First-principles data

Formula & Symmetry & System & Method & Remark & Result \\
\hline
GaAl2AsSb2 & Cm & - & PBEsol & - & lowest q = 0 optical phonon frequency ν$_{opt}$ (minus sign if imaginary) 59.05 cm⁻¹ \\
ordered SnSi$_{1.5}$Ge$_{0.5}$C$_2$ & R3m, rhombohedral & - & PBEsol & - & V/N 14.4 A^3/atom \\
Pt2LiIn & P4/mmm & - & PBEsol & - & volumetric mass density 13.94 g/cm3; mean nearest-neighbor separation 2.754 Å; cell length a 4.030 Å; c lattice constant 3.756 Å; mean distance d$_{avg}$ of the 12 nearest atoms from the Li site 2.786 Å \\
ordered W$_{0.25}$Mo$_{0.75}$SSe & Pm, monoclinic & -3% biaxial strain parallel to (001), zero out-of-plane strain & GFN1-xTB (tight binding) & doubtful: it relaxed to a cell whose proportions differ from the given one's by over 8% & electron effective mass 0.70 m₀ \\
Hf2TiNbO8 & P2/m & - & PBE & - & V/N 12.1 A^3/atom \\
CaRhO$_2$S & P4/mmm, tetragonal & - & PBE & - & V/N 15.2 A^3/atom \\
intermetallic Cu$_4$Ag$_2$GaSn & Amm2, orthorhombic & +2% biaxial strain parallel to (010), zero out-of-plane strain & WC & - & density of states within about 0.2 eV of the Fermi energy 0.272 states/eV per atom \\
bismuth niobium selenide BiNbSe$_4$ & Cmmm, orthorhombic & - & PET-MAD-S 1.6 (machine-learned potential) & without LO-TO splitting & highest-frequency Γ mode without LO–TO splitting 221 cm⁻¹ \\
PbLa2ZrO6 & R32 & - & rSCAN & doubtful: it includes the strain energy of another functional's geometry & formation energy -2.94 eV/atom \\
ordered Sr$_{0.5}$Ca$_{0.5}$HfO$_3$ & Fm-3m, cubic & - & PBE0 & - & calculated smallest direct gap 6.062 eV \\
HfTiSi2O8 & I-4m2 & - & PBE & - & volumetric mass density 5.424 g/cm3; mean nearest-neighbor separation 1.707 Å; cell length a 6.495 Å; c lattice constant 5.958 Å; mean distance d$_{avg}$ of the 8 nearest atoms from the Ti site 2.135 Å \\
cobalt nickel silicide Co$_3$Ni$_2$Si$_{10}$ & C2/m, monoclinic & ε_[100] = -1%, uniaxial & PET-OMat-S (machine-learned potential) & - & V/N 12.9 A^3/atom \\